Q: What does r2SCAN+SOC give for n-type conduction in F1 K1 Nb2 O6 Sr1 (Immm, #71)?
A: The S at carrier concentration 1e+18 cm⁻³ and T = 600 K is -599 uV/K, the S at carrier concentration 1e+19 cm⁻³ and T = 600 K is -400 uV/K, the S at carrier concentration 1e+20 cm⁻³ and T = 600 K is -204 uV/K and the S at carrier concentration 1e+21 cm⁻³ and T = 600 K is -42 uV/K.

Q: What does r2SCAN+SOC give for holes in ZnSiAsP (Cc)?
A: The S at carrier concentration 1e+18 cm⁻³ and T = 600 K is 564 uV/K, the S at carrier concentration 1e+19 cm⁻³ and T = 600 K is 372 uV/K, the S at carrier concentration 1e+20 cm⁻³ and T = 600 K is 209 uV/K and the S at carrier concentration 1e+21 cm⁻³ and T = 600 K is 94 uV/K.

Task: estimate the HSE06+SOC result for n-type conduction in Ag1 Cd1 In1 S3 (Cm, #8).
Answer: S at carrier concentration 1e+18 cm⁻³ and T = 600 K -356 uV/K, S at carrier concentration 1e+19 cm⁻³ and T = 600 K -173 uV/K and S at carrier concentration 1e+20 cm⁻³ and T = 600 K -55 uV/K

Q: What does HSE06+SOC give for positive charge carriers (holes) in C1 O7 Si1 Y2 (P-1, #2) (remark: The holes are so heavy that they may hop rather than move in bands, which the calculation assumes)?
A: The S at carrier concentration 1e+18 cm⁻³ and T = 600 K is 780 uV/K, the S at carrier concentration 1e+19 cm⁻³ and T = 600 K is 581 uV/K, the S at carrier concentration 1e+20 cm⁻³ and T = 600 K is 382 uV/K and the S at carrier concentration 1e+21 cm⁻³ and T = 600 K is 180 uV/K.